MACE-MPA-0 (machine-learned potential) run on NbTaAs4 (#13), (2,2) superlattice finished: volume per atom = 18.2 Å^3/atom
PET-OMat-S (machine-learned potential) run on Pd3Ni3V2 (#59), (2,2) superlattice finished: volume per atom = 13.0 Å^3/atom
MACE-MPA-0 (machine-learned potential) run on Zn4Rh3Ru3Cr2 (#47), (1,1) superlattice finished: volume per atom = 13.6 Å^3/atom
GFN1-xTB (tight binding) run on laitakarite (Bi4Se2S) finished: volume per atom = 26.5 Å^3/atom
r2SCAN meta-GGA run on VTiB2 (#14), (2,2) superlattice finished: volume per atom = 9.8 Å^3/atom
PET-OMat-S (machine-learned potential) run on RhCoTiSi (#65), (2,2) superlattice finished: volume per atom = 12.9 Å^3/atom
SevenNet-0 (machine-learned potential) run on WRh2Co (Ama2) finished: volume per atom = 13.7 Å^3/atom
DFT (PBEsol) run on BiZn2CdSb (#156), (1,1) superlattice finished: volume per atom = 24.3 Å^3/atom